Calculated properties

In the lab, SiO2 (amorphous) shows an electron mass of 0.5 m_e (film, tunnelling effective mass, thermally grown thin oxide, Fowler-Nordheim tunnelling). We ran GGA-PBE on SiO2 (I4/mmm) (+1% biaxial strain in the (001) plane) and found that its CBM effective mass is 0.58 m_0.